First-principles data

We ran PET-OMAD-S (machine-learned potential) on a neutral In vacancy (V_In) (site 2 of 3) in tetragonal ScZr₄In₅ (P4/mmm) (40-site supercell, all Δμ = 0 relative to the elemental phases) and found that its formation energy is 2.36 eV.

We ran BEEF-vdW on a neutral Zr vacancy (V_Zr) (site 1 of 2) in tetragonal Zr₆Pb₂O (P4/mnc) (36-site supercell, all Δμ = 0 relative to the elemental phases) (remark: doubtful: it includes the strain energy of another functional's geometry) and found that its formation energy is 1.28 eV.